Computed values

| crystal | case | functional | remark | Pt 4f7/2 core-level binding energy relative to EF (calibrated against one experimental peak) [eV] | Pt 4f7/2 binding energy shift relative to the substrate peak [eV] | Pt 4f7/2 initial-state shift vs. the substrate line [eV] | relaxation contribution to the Pt 4f7/2 chemical shift with respect to the substrate peak [eV] |
|---|---|---|---|---|---|---|---|
| clean (111) surface of platinum | surface Pt atom (bonded to 9 Pt, and to Cl of the adsorbate; level with the adsorbate-free surface's top heavy atom; one of 4 alike) beside the adsorbed product of the step SiH2Cl2 → SiH2Cl* + Cl*, adsorbed at a surface density of 0.94 × 10¹⁴ per cm² | r2SCAN ΔSCF on r2SCAN+rVV10 geometries | its lab check passed, but had no case like this; the program warned about the relaxation's electronic state; the product may have lower forms | 70.98 | -0.08 | -0.20 | 0.12 |